Formula & Symmetry & Case & Functional & Remark & Result \\
\hline
InAlPSb & Pm & - & rev-vdW-DF2 & - & formation enthalpy -0.20 eV per atom \\
MoNbRuCu & P2/m & on the lattice of TaNbRuCu & BEEF-vdW & - & calculated VBM–CBM gap 0.00 eV \\
Sr3Ag2Mg2P4 & P-3m1 & +2% biaxial strain in the (10-10) plane, other dimensions held & DFT-PBEsol & without LO-TO splitting & highest Γ-point phonon frequency 320 1/cm \\
GePtO4 & I41md & - & DFT-PBEsol & - & frequency of the lowest Γ-point optical mode (negative values denote imaginary frequencies) -32.49 1/cm \\
RbBaAs & P63/mmc & - & DFT-HSE06 & - & calculated VBM–CBM gap 1.21 eV \\
Ca4N2ClI & P-6m2 & -3% uniaxial strain along [11-20], other dimensions held & PET-OMat-S (machine-learned potential) & - & frequency of the lowest Γ-point optical mode (negative values denote imaginary frequencies) 61.65 1/cm \\
TaRh2Ga & I4/mmm & - & DFT-PBEsol & doubtful & Drude plasma energy ħω_p averaged over directions 3.120 eV; ωp (basal plane) 2.054 eV; ab-plane ρ × λ 41.99 10⁻¹⁶ Ω m² \\
Al3B3As4Sb2 & P3m1 & - & DFT-r2SCAN & - & formation enthalpy 0.03 eV per atom \\
Cu2Al & Cmmm & - & LDA (VWN) & - & near-Fermi-level density of states (DOS, window half-width ≈ 0.2 eV) 0.245 states/eV per atom \\
HfNiGe & P63mc & - & DFT-PBEsol & doubtful & ρph(300 K) in the ab plane 32.06 μΩ-cm; c-axis resistivity due to electron-phonon scattering at room temperature 81.37 μΩ-cm; EPC constant λ 0.242; electronic mean free path ℓ at room temperature 25.78 nm \\
InGa3AlSb5 & R3m & - & WC & doubtful: it includes the strain energy of another functional's geometry & formation enthalpy -0.10 eV per atom \\
Mg2Pb3S5 & R-3m & -2% uniaxial strain along [1-100] & DFT-PBEsol & - & calculated VBM–CBM gap 0.00 eV \\
GeS & P3m1 & - & PBEsol on HSE06 bands + SOC & doubtful & c-axis electron mobility at room temperature 68.41 cm² V⁻¹ s⁻¹; cross-plane electron mobility (normal to the strained plane, 300 K) 68.41 cm² V⁻¹ s⁻¹ \\
AuSn2In & I4/mmm & - & DFT-PBEsol & doubtful: the cell is unstable against strain in DFT & C11 54.06 GPa; C12 89.68 GPa; C13 65.72 GPa; C33 72.69 GPa; C44 8.42 GPa \\
Na2ZnSnSTe3 & Cm & - & PET-OMat-S (machine-learned potential) & - & formation enthalpy -0.57 eV per atom \\
CsGaPH & P3m1 & - & DFT-PBEsol & without LO-TO splitting & highest Γ-point phonon frequency 1634 1/cm \\